First-principles data

Task: estimate the PBEsol on HSE06 geometries result for substitutional Y on the Zr site next to substitutional N on the O site in baddeleyite (zirconium dioxide) (charge +1, spin 1/2, on the O site with 3 Zr at a mean 2.09 Å, about C1 symmetry, nucleus: Zr with 6 O at 2.07 to 2.28 Å and 1 N at 2.28 Å, 2.28 Å from the atom with the most spin).
Answer: quadrupole coupling eQVzz/h of ⁹¹Zr 27.6 MHz and net spin on the atom (in its Voronoi cell) -0.004 electrons

Q: What does r²SCAN on HSE06 geometries give for an O-site vacancy next to substitutional Sr on the Hf site in ordered Hf0.5Zr0.5O2 in Pc, no. 7 (polar orthorhombic phase, Hf and Zr in alternate (001) planes, charge +1, spin 1/2, on the O site with 2 Hf and 1 Zr at a mean 2.11 Å, about C1 symmetry, nucleus: Zr with 7 O at 2.06 to 2.29 Å, 2.09 Å from the atom with the most spin) (remark: this charge is never the stable one)?
A: The quadrupole coupling eQVzz/h of ⁹¹Zr is 28.8 MHz and the net spin on the atom (in its Voronoi cell) is -0.013 electrons.